Calculated properties

Within HSE06 on r2SCAN geometries, an O atom (bonded to 2 In and 1 Ga; 2.95 Å from the defect) at an O vacancy holding one H (charge +1; as H on metal; the missing O was bonded to 1 In, 1 Ga and 2 Zn; nearest metals Ga at 1.8 Å, Zn at 2.0 Å, Zn at 2.4 Å, In at 2.6 Å and Zn at 3.5 Å) in amorphous In-Ga-Zn oxide (In:Ga:Zn = 2:1:3) (remark: such values missed their lab check; a learned potential made the glass; the sign means little, as η is near 1) is found to have a nuclear quadrupole coupling constant C_Q of ¹⁷O of 4.44 MHz.
Within r2SCAN ΔSCF, an In atom (neighbours O at 2.09, 2.13, 2.15, 2.24, 2.25 and 2.26 Å; nearest metal Ga at 2.89 Å; 2.22 Å from the defect) at an O vacancy (charge +2; the missing O was bonded to 3 In; nearest metals In at 2.2 Å, In at 2.3 Å, In at 2.4 Å, Zn at 2.8 Å and Ga at 3.4 Å) in InGaZnO4 (amorphous, quench rate = 3 K/ps) (remark: not checked against measurements; a learned potential made the glass; includes a lasting rearrangement of the glass; without the cell's charged background, about 0.2 eV higher per unit of positive charge) is found to have an In 3d binding energy relative to the average for indium in the defect-free film of -0.02 eV.
Within r2SCAN+rVV10//rev-vdW-DF2, the reaction HCl* + O* → OH* + Cl* on Si-terminated MnP-type RhSi(011) (axes b < a < c) (remark: the same calculation in rev-vdW-DF2 missed its lab check) is found to have an activation energy relative to the separately adsorbed reactants of 0.03 eV.
Within DFT-r2SCAN, Al2O3 (space group No. 167) (corundum prototype, stretched to equal strain along both in-plane axes of (11-20), perpendicular strain optimized) is found to have a volume strain ε_V at 0.8% in-plane biaxial strain of 1.2 %, a volume strain ε_V at 2% in-plane biaxial strain of 2.9 %, a volume strain ε_V at 4% in-plane biaxial strain of 5.8 %, a volume strain ε_V at 6% in-plane biaxial strain of 8.6 % and a volume strain ε_V at 8% in-plane biaxial strain of 11.4 %.
Within ωB97M-V//ωB97X-D3(BJ), the gas-phase dissociation InMe(nBu)⁺ → InMe⁺ + nBu (remark: not checked against measurements) is found to have a dissociation energy (T = 0 K) of 2.83 eV.
An ordered monolayer of the thiol C7H8S (R-SH → RS* + H*, R = benzyl, H* on a surface anion) on bare (-111)-oriented monoclinic HfO2 surface was studied in BEEF-vdW on rev-vdW-DF2 geometries (remark: this kind of calculation missed its lab check; at one density or more, protons moved, so the layer isn't quite the equation's product), where its more stable of the coverages 2.29 and 4.58 by energy per molecule equals 2.29 molecules/nm².
Ti(cyclo[CCHCHCHCHCH]) adsorbed on N/Ti-terminated TiN(100) was studied in optB88-vdW//rev-vdW-DF2 (remark: the same calculation in rev-vdW-DF2 missed its lab check), where its E_f [reference phases: Ti(s), CH4(g), H2(g)] equals 6.80 eV.
Within r2SCAN+rVV10, La-doped rutile TiO2 with 2 La replacing Ti and 1 O vacancy per 8 formula units (lowest-energy configuration found, (110) film under 0% biaxial strain, space group P1) (remark: not checked against measurements; the rutile cell is partly reconstructed; for one orientation of the dopants) is found to have a ΔE_strain relative to the unstrained structure of 0.0 meV per formula unit and a ⟨σ_∥⟩ (tension positive) of 0.0 GPa.
the elementary step AlCl3F* + * → AlCl3* + F* on RuAl(100) with Al termination was studied in RPBE//rev-vdW-DF2 (remark: this method puts whole depositions too far uphill), where its reaction energy with each species adsorbed separately equals 0.16 eV.
Within HSE06 on r2SCAN geometries, an O atom (bonded to 1 In and 2 Ga; 2.68 Å from the defect) at an O vacancy holding two H (charge 0; as two H on metals; the missing O was bonded to 1 In, 2 Ga and 1 Zn; nearest metals Zn at 1.9 Å, Ga at 2.0 Å, In at 2.2 Å, Ga at 3.0 Å and Ga at 3.2 Å) in amorphous phase of In-Ga-Zn-O with 1:2:1 cation stoichiometry (remark: such values missed their lab check; a learned potential made the glass; includes a lasting rearrangement of the glass) is found to have a nuclear quadrupole coupling constant C_Q of ¹⁷O of 5.61 MHz.
Within ωB97M-V//ωB97X-D3(BJ), dissociative ionization of gas-phase FeF(CO)2 by electron impact to give Fe(CO)2⁺ + F + 2e⁻ (remark: not checked against measurements; a ground state's spin is unsure) is found to have a thermodynamic threshold (T = 0 K) of 11.38 eV.
Within DFT-r2SCAN, Si at the Cu(111)/TaN(0001) coincidence interface with Ta-terminated WC-type TaN (solute at the most open of the Cu sites, 0.66 nm² of interface per solute, matching 4:3 surface unit cells, rotated 30°, TaN at -0.6% and -0.6% strain) (remark: not checked against measurements; an idealized interface, with no sites tried inside the TaN) is found to have a solute binding energy relative to a substitutional site in bulk Cu, negative if bound of -0.31 eV.